HSE06-D3//r2SCAN+rVV10 predicts that SiH₃(NiPr₂) on fluorinated wurtzite ZnO(101̄0), surface F density 11.9 × 10¹⁴ cm⁻² (non-dissociative adsorption, θ = 0.75 nm⁻²) (remark: not checked against measurements; the surface is metastable, as it has a lower form; a bond of the surface opens) has an adsorbate binding energy Eb (more negative = stronger binding) of -1.28 eV.